Computed values

compound, symmetry, case, functional, result, lab value
LuNb5C6, C2/m, -, r²SCAN, incompressibility 282 GPa, -
TaTcSi, Pnma, -, r²SCAN, net magnetic moment μ 0.00 μ_B/atom, -
Pt3TeSe2, "P-3m1, No. 164", -, rev-vdW-DF2, net magnetic moment μ 0.00 μ_B/atom, -
BeGaBO4, "R3, No. 146", temperature: 300, r²SCAN, "lattice contribution to the thermal conductivity at 300 K, maximized over direction (Boltzmann equation, r2SCAN functional) 28.71 W/(m K); average lattice thermal conductivity κL at 300 K without isotope scattering (Boltzmann transport equation, r2SCAN) 22.25 W/(m K); r2SCAN BTE 4ph share of heat-carrying phonon scattering at T = 300 K 2.6 %; phonon MFP at 50% of cumulative κL at 300 K from the Boltzmann transport equation with r2SCAN 208.3 nm; κ_lat along the a axis at 300 K from the phonon Boltzmann equation in r2SCAN 18.61 W/(m K); b-axis lattice thermal conductivity at 300 K from the Boltzmann transport equation with r2SCAN 18.61 W/(m K)", -
MoAl2As2S2, "R3m, No. 160", -, r²SCAN, net magnetic moment μ 0.00 μ_B/atom, -
cubic BAs, "F-43m, No. 216", -, "r2SCAN+rVV10, from the elastic constants", longitudinal sound velocity vl (polycrystalline average) 7.90 km/s; S-wave velocity VS of the polycrystalline aggregate 5.13 km/s; elastic Debye temperature 699 K, Debye temperature = 800 K (zincblende)
ordered Sn0.875Ge0.125O2, "Immm, No. 71", -, HSE, computed band gap with SOC 2.93 eV; density ρ 6.88 g/cm^3; energy above the convex hull of competing phases 20 meV/atom, -
Rb3Na2Hg9, "Immm, No. 71", -, r²SCAN, volume 31.4 Å3/atom, -
TlLaTeSe, "F-43m, No. 216", -, r2SCAN+rVV10, modulus of rigidity 19 GPa; Young's modulus (Y) 49 GPa, -
Cr16O23, "C2, No. 5", -, r2SCAN+U, density ρ 5.15 g/cm^3; energy above the convex hull of competing phases 44 meV/atom, -
Lu2Mo2O7, "I41/a, No. 88", -, r2SCAN+U, density ρ 8.18 g/cm^3; energy above the convex hull of competing phases 5 meV/atom, -
La8Ga7Si9, "P-6m2, No. 187", -, r2SCAN+rVV10, density ρ 5.79 g/cm^3; energy above the convex hull of competing phases 18 meV/atom; atomisation energy per atom 4.90 eV/atom; DOS at EF 0.32 per eV per atom, -